DFT results

Compound, Space group, lab value, Functional, Remark, Result
CaGa4O7, C2/c, -, Boltzmann equation in r²SCAN, -, "coherence fraction κC/(κP + κC) at 300 K from r2SCAN BTE calculations 6.76 %; lattice thermal conductivity anisotropy ratio κ_max/κ_min at 300 K (BTE, r2SCAN) 1.59; worst-direction phonon thermal conductivity kph at 300 K (Boltzmann transport, r2SCAN) 6.01 W/m-K; mean fractional phonon linewidth ⟨Γ/ω⟩ at T = 300 K from r²SCAN 1.3 %; Tr(κL)/3 (r2SCAN, T = 300 K) 7.21 W/m-K"
LaNdSe₃ (lanthanum neodymium selenide), "Pnma, #62", -, Boltzmann equation in r²SCAN+rVV10, -, "coherence fraction κC/(κP + κC) at 300 K from r2SCAN BTE calculations 8.52 %; lattice thermal conductivity anisotropy ratio κ_max/κ_min at 300 K (BTE, r2SCAN) 2.05; worst-direction phonon thermal conductivity kph at 300 K (Boltzmann transport, r2SCAN) 1.49 W/m-K; average relative linewidth ⟨Γ/ω⟩ at 300 K from the r2SCAN phonon Boltzmann equation 1.19 %; isotropically averaged lattice contribution to the thermal conductivity at 300 K (vdW-corrected r2SCAN) 2.2 W/m-K"
wurtzite GaAs, P63mc, "GaAs (F-43m): thermal conductivity 0.46 W/(cm K), or 46 W/(m K) (300 K)", Boltzmann equation in r²SCAN, -, "coherence fraction κC/(κP + κC) at 300 K from r2SCAN BTE calculations 0.00 %; lattice thermal conductivity anisotropy ratio κ_max/κ_min at 300 K (BTE, r2SCAN) 1.05; r2SCAN phonon thermal conductivity κph in the direction of poorest heat conduction at 300 K 36.5 W/m-K; average relative linewidth ⟨Γ/ω⟩ at 300 K from the r2SCAN phonon Boltzmann equation 0.50 %; mean κ_lat at T = 300 K obtained by solving the phonon Boltzmann equation with r2SCAN force constants 37.86 W/m-K"
wurtzite GaP, "P6₃mc, #186", GaP (F-43m): thermal conductivity 75 W/(m K) (300 K), Boltzmann equation in r²SCAN, -, "coherence fraction κC/(κP + κC) at 300 K from r2SCAN BTE calculations 0.00 %; lattice thermal conductivity anisotropy ratio κ_max/κ_min at 300 K (BTE, r2SCAN) 1.07; r2SCAN phonon thermal conductivity κph in the direction of poorest heat conduction at 300 K 103.9 W/m-K; average relative linewidth ⟨Γ/ω⟩ at 300 K from the r2SCAN phonon Boltzmann equation 0.60 %; mean κ_lat at T = 300 K obtained by solving the phonon Boltzmann equation with r2SCAN force constants 108.74 W/m-K"
Bi₃SbTe₆, "R3̄m, #166", "Bi1.5Sb0.5Te3 (alloy, R-3m): thermal conductivity 0.79 W/(m K) (single crystal, in the basal plane, 298 K, lattice part, p-type)", Boltzmann equation in r²SCAN+rVV10, -, "coherence fraction κC/(κP + κC) at 300 K from r2SCAN BTE calculations 15.30 %; lattice thermal conductivity anisotropy ratio κ_max/κ_min at 300 K (BTE, r2SCAN) 2.68; worst-direction phonon thermal conductivity kph at 300 K (Boltzmann transport, r2SCAN) 0.59 W/m-K; average relative linewidth ⟨Γ/ω⟩ at 300 K from the r2SCAN phonon Boltzmann equation 2.62 %; mean κ_lat at T = 300 K obtained by solving the phonon Boltzmann equation with r2SCAN force constants 1.24 W/m-K"
Al₂SiS, "I4̄2d, #122", -, Boltzmann equation in r²SCAN, -, coherence fraction κC/(κP + κC) at 300 K from r2SCAN BTE calculations 1.30 %; ratio of the largest to the smallest principal lattice thermal conductivity at 300 K calculated with r2SCAN 1.02; r2SCAN phonon thermal conductivity κph in the direction of poorest heat conduction at 300 K 23.68 W/m-K; mean fractional phonon linewidth ⟨Γ/ω⟩ at T = 300 K from r²SCAN 0.9 %; mean κ_lat at T = 300 K obtained by solving the phonon Boltzmann equation with r2SCAN force constants 23.98 W/m-K
Li₃ScO₃ (lithium scandium oxide), "R3̄, #148", -, Boltzmann equation in r²SCAN, -, "coherence fraction κC/(κP + κC) at 300 K from r2SCAN BTE calculations 8.46 %; lattice thermal conductivity anisotropy ratio κ_max/κ_min at 300 K (BTE, r2SCAN) 1.29; worst-direction phonon thermal conductivity kph at 300 K (Boltzmann transport, r2SCAN) 6.51 W/m-K; average relative linewidth ⟨Γ/ω⟩ at 300 K from the r2SCAN phonon Boltzmann equation 2.45 %; Tr(κL)/3 (r2SCAN, T = 300 K) 7.78 W/m-K"
SrSnI₄ (strontium tin iodide), "C2/m, #12", -, Boltzmann equation in r²SCAN+rVV10, relaxed again to an a axis 7% shorter than its try's, "coherence fraction κC/(κP + κC) at 300 K from r2SCAN BTE calculations 12.60 %; lattice thermal conductivity anisotropy ratio κ_max/κ_min at 300 K (BTE, r2SCAN) 2.95; worst-direction phonon thermal conductivity kph at 300 K (Boltzmann transport, r2SCAN) 0.32 W/m-K; average relative linewidth ⟨Γ/ω⟩ at 300 K from the r2SCAN phonon Boltzmann equation 5.51 %; mean κ_lat at T = 300 K obtained by solving the phonon Boltzmann equation with r2SCAN force constants 0.68 W/m-K"
HgGa4Sb4Te, R3m, -, Boltzmann equation in r²SCAN+rVV10, -, coherence fraction κC/(κP + κC) at 300 K from r2SCAN BTE calculations 3.30 %; mean relative phonon linewidth at 300 K (dispersion-corrected r2SCAN) 3.0 %
CdZnSn2As4, I-4, -, Boltzmann equation in r²SCAN+rVV10, -, "coherence fraction κC/(κP + κC) at 300 K from r2SCAN BTE calculations 1.00 %; lattice thermal conductivity anisotropy ratio κ_max/κ_min at 300 K (BTE, r2SCAN) 1.00; worst-direction phonon thermal conductivity kph at 300 K (Boltzmann transport, r2SCAN) 10.16 W/m-K; average relative linewidth ⟨Γ/ω⟩ at 300 K from the r2SCAN phonon Boltzmann equation 1.30 %; isotropically averaged lattice contribution to the thermal conductivity at 300 K (vdW-corrected r2SCAN) 10.2 W/m-K"
Zr₃SnO₈ (zirconium tin oxide), "P4̄3m, #215", -, Boltzmann equation in r²SCAN, -, "coherence fraction κC/(κP + κC) at 300 K from r2SCAN BTE calculations 16.39 %; lattice thermal conductivity anisotropy ratio κ_max/κ_min at 300 K (BTE, r2SCAN) 1.00; worst-direction phonon thermal conductivity kph at 300 K (Boltzmann transport, r2SCAN) 4.09 W/m-K; average relative linewidth ⟨Γ/ω⟩ at 300 K from the r2SCAN phonon Boltzmann equation 3.53 %; mean κ_lat at T = 300 K obtained by solving the phonon Boltzmann equation with r2SCAN force constants 4.09 W/m-K; r2SCAN orientationally averaged lattice thermal conductivity κ_lat for 20 nm grains at 300 K 2.99 W/m-K"
ZnCuAgSiTe₄, "I4̄, #82", -, Boltzmann equation in r²SCAN+rVV10, -, "coherence fraction κC/(κP + κC) at 300 K from r2SCAN BTE calculations 3.00 %; lattice thermal conductivity anisotropy ratio κ_max/κ_min at 300 K (BTE, r2SCAN) 1.27; worst-direction phonon thermal conductivity kph at 300 K (Boltzmann transport, r2SCAN) 2.34 W/m-K; average relative linewidth ⟨Γ/ω⟩ at 300 K from the r2SCAN phonon Boltzmann equation 2.00 %; isotropically averaged lattice contribution to the thermal conductivity at 300 K (vdW-corrected r2SCAN) 2.76 W/m-K"